Simulation summary

When SnNbTi$_{6}$ in Amm2 is calculated with DFT-r2SCAN, the log moment slope with log volume is 2.61 and the hydrostatic bulk modulus is 113 GPa.
When MnNiP2 in Pmc21 is calculated with DFT-r2SCAN, the log moment slope with log volume is 5.07 and the hydrostatic bulk modulus is 85.9 GPa.
When In$_{4}$LaBa$_{3}$ in P4/mmm is calculated with DFT-r2SCAN, the log moment slope with log volume is 5.15 and the hydrostatic bulk modulus is 28.2 GPa.
When RhGaCoS$_{4}$ in P4$_{1}$22 is calculated with DFT-r2SCAN, the log moment slope with log volume is 0.90 and the hydrostatic bulk modulus is 110 GPa.